Q: What does r2SCAN shifted to the HSE06 gap give for K2SbCl3F2 (P212121)?
A: The refractive index for 589 nm light polarised parallel to the a-axis is 1.68, the real part of the refractive index for E ∥ b at 589 nm is 1.79 and the index of refraction for c-polarized light (589 nm) is 1.79.

Q: What does r2SCAN shifted to the HSE06 gap give for Tl2SrPbO6 (R3)?
A: The refractive index at 589 nm (E ⊥ c) is 2.68 and the index of refraction for c-polarized light (589 nm) is 2.55.